DFT results

Hf₃Pd₂Zn (No. 99)
functional: r2SCAN meta-GGA
nearest neighbours (Pd–Zn): 2.67 Å
nearest neighbours (Hf–Pd): 2.84 Å
nearest neighbours (Hf–Zn): 2.84 Å

RbNa₂Hg₂Br₇ (No. 44)
functional: r2SCAN+rVV10
mean Bader charge (Rb): 0.89 e
mean Bader charge (Na): 0.87 e
mean Bader charge (Hg): 0.73 e
mean Bader charge (Br): -0.58 e